Simulation summary

According to rev-vdW-DF2, LiH3O2 (space group No. 12) ((001) biaxial strain, ε = -1.5%) has an energy relative to the unstrained cell of 0.820 meV/atom and a mean in-plane stress, positive in tension of -0.868 GPa.
According to r²SCAN, Cd2BaP2 (space group No. 164) ((11-20) biaxial strain, ε = -1.5%) has an energy relative to the unstrained cell of 4.525 meV/atom and a mean in-plane stress, positive in tension of -1.849 GPa.
According to r²SCAN, LaRu2GeSi (space group I4mm) (+2.25% biaxial strain in the (001) plane) has a strain normal to the (001) plane of -1.799 %.
At the LAK level, HfTiAg (space group P4/mmm) (remark: doubtful: it includes the strain energy of another functional's geometry) shows an energy relative to the I4mm structure of 4.70 meV/atom.
At the EAM (force field) level, PtNi5Fe4 (space group No. 38) shows a lowest optical phonon at the zone centre (negative if imaginary) of 99.04 cm⁻¹.
At the GGA-PBEsol level, ordered Sn0.25Si0.75 (space group No. 115) shows a volume of 23.3 Å³ per atom.
According to r2SCAN+D3(BJ), GaIn5Se6 (space group No. 8) has a hole mass (harmonic mean over directions) of 0.230 m_e.
According to HSE06, PbNi6Ti (space group No. 123) (with the lattice vectors of TiNi6Ge) has a computed band gap of 0.00 eV.
At the r²SCAN level, Ca2AsI (space group No. 156) (shear strain of +3.38% between the [0001] and [1-100] directions) (remark: doubtful) shows an electron effective mass of 0.77 electron masses.
According to GGA-PBEsol, PbSnPd5 (space group No. 123) (+0.5% strain applied along the [001] axis) has a volume of 17.5 Å³ per atom.
At the LDA level, C52H46S4 (space group No. 2) shows a volume of 9.6 Å³ per atom.
According to GGA-PBEsol, TaMoTiC3 (space group No. 5) has a volume of 10.3 Å³ per atom.